Simulation summary

Q: What does HSE give for extra O atom at an interstitial site near the amorphous Al2O3/amorphous InGaZnO4 interface (5.3 Å into the amorphous InGaZnO4 from interface 2, bonded to 1 Ga + 1 O + 1 Zn at charge +2, bonded to 1 Ga + 2 In at charge -2) (remark: one site in one model; the defect moves or rebonds away from this site; its depth differs with its charge; this method missed its lab check)?
A: The (+2/+1) charge transition level above the a-InGaZnO4 VBM is 1.06 eV, the (+2/+1) charge transition level below the CBM of amorphous InGaZnO4 is 1.56 eV, the (+2/+1) charge transition level above the a-Al2O3 VBM is 0.99 eV and the (+2/+1) charge transition level below the CBM of amorphous Al2O3 is 4.45 eV.

Q: What does HISS give for extra H atom at an interstitial site near the amorphous SiO2/amorphous InGaZnO4 interface (within amorphous InGaZnO4, 1.9 Å off interface 2, attached to 1 O in charge state q = +1, to 1 O in charge state q = -1) (remark: one site in one model; a metastable level in HSE06; the glass itself may hold the carrier; the H stays a proton, with its electrons on the stack's own atoms; the same calculation in HSE06 missed its lab check)?
A: The (0/-1) charge transition level above the a-InGaZnO4 VBM is 2.66 eV.